Computed values

Q: What does WC give for rhombohedral Ba2BiTaO6 (remark: doubtful: it includes the strain energy of another functional's geometry)?
A: The E_form is -2.61 eV atom⁻¹.

Q: What does r2SCAN+SOC give for the Y-Zn-Al-In compound Y3ZnAlIn (I4/mmm)?
A: The E_form is -0.50 eV atom⁻¹.

Q: What does PET-OMAD-S (machine-learned potential) give for Au2 Sb1 Si1 (R-3m)?
A: The E_form is 0.01 eV atom⁻¹.

Task: estimate the DFT-HSE06 result for the Ta-Nb-Au compound Ta3NbAu6 (Amm2).
Answer: E_form -0.06 eV atom⁻¹